* (10-11) rhombohedral germanium triphosphide surface [R-3m], 5.1 Å film: PBE (remark: doubtful: the k-mesh, or the interpolation on it, may be too coarse) density of states within about 0.2 eV of the Fermi level 0.225 states/eV per atom